At the optPBE-vdW level, Ag₅Co₂S₄Br [Imm2, orthorhombic] shows a density of states within about 0.4 eV of the Fermi level of 0.430 states/eV per atom and a largest spin moment on one atom of 1.479 μB.

According to DFT-LDA, CrRh3 [Pm-3m] (spins tetrahedral) has a density of states within about 0.4 eV of the Fermi level of 1.238 states/eV per atom and a largest spin moment on one atom of 0.077 μB.

According to r²SCAN, AuCu₅ [Pmmn, orthorhombic] (uniaxial strain ε = +1.5% along [001]) has a density of states within about 0.4 eV of the Fermi level of 0.284 states/eV per atom, an energy relative to the unstrained cell of 0.939 meV/atom and a uniaxial stress, positive in tension of 1.840 GPa.

According to r²SCAN, MgNi2Te3 [P6322] (+0.8% biaxial strain in the (0001) plane) has a density of states within about 0.4 eV of the Fermi level of 0.587 states/eV per atom, an energy relative to the unstrained cell of 0.850 meV/atom and a mean in-plane stress, positive in tension of 0.859 GPa.

According to r²SCAN, La₆P₂SbAs₃ [Cm, monoclinic] has a density of states within about 0.4 eV of the Fermi level of 0.118 states/eV per atom.

According to DFT-LDA, CrBiS₂ [C2/m, monoclinic] has a density of states within about 0.4 eV of the Fermi level of 0.257 states/eV per atom and a largest spin moment on one atom of 3.143 μB.

At the r2SCAN+D3(BJ) level, Nb₂MoWS₆Se₂ [P1, triclinic] shows a density of states within about 0.4 eV of the Fermi level of 0.416 states/eV per atom.

According to r²SCAN, Sn₃CoNi₁₂ [P4/mmm, tetragonal] has a density of states within about 0.4 eV of the Fermi level of 0.807 states/eV per atom, a spin polarisation near the Fermi level of -41.67 % and a largest spin moment on one atom of 2.169 μB.

At the r2SCAN+SOC level, SrCaPtCuAl₄ [C2, monoclinic] (chemically ordered, C2) shows a density of states within about 0.4 eV of the Fermi level of 0.395 states/eV per atom.

At the GGA-PBEsol level, Sc₂Hf₃Fe [P6₃/mmc, hexagonal] shows a density of states within about 0.4 eV of the Fermi level of 1.454 states/eV per atom, an elastic constant C11 of 152.7 GPa, an elastic constant C12 of 67.22 GPa, an elastic constant C13 of 65.80 GPa, an elastic constant C33 of 153.6 GPa and an elastic constant C44 of -0.78 GPa.

At the MS1 level, CeNiAlGa3 [Cmcm] shows a density of states within about 0.4 eV of the Fermi level of 1.210 states/eV per atom.

According to r2SCAN+SOC, TaTiSi₄ [P2/c, monoclinic] (+1.5% (100) biaxial strain, out-of-plane dimension fixed) has a density of states within about 0.4 eV of the Fermi level of 0.286 states/eV per atom.

According to r²SCAN, SrMgNiPdSi₂ [Cm, monoclinic] has a density of states within about 0.4 eV of the Fermi level of 0.418 states/eV per atom and an energy relative to the P2/m order of 15.74 meV/atom.

According to r²SCAN, Y₂Au₂ZnHg₂ [P1̄, triclinic] (P1̄ atomic arrangement with 75% mixed pairs) (remark: doubtful: a label or description may not fit the structure that was computed) has a density of states within about 0.4 eV of the Fermi level of 0.480 states/eV per atom and an energy relative to the Cm order of 0.387 meV/atom.

According to GGA-PBEsol, CoNi12Li3 [P4/mmm] has a density of states within about 0.4 eV of the Fermi level of 1.239 states/eV per atom, a spin polarisation near the Fermi level of -46.69 %, a shear modulus (Hill average) of 78.07 GPa, a Young's modulus (Hill average) of 202.6 GPa, an elastic constant C11 of 226.0 GPa and an elastic constant C12 of 139.5 GPa.

According to optB86b-vdW, Sr₂Ni₂SnSi₃ [Cm, monoclinic] has a density of states within about 0.4 eV of the Fermi level of 0.458 states/eV per atom.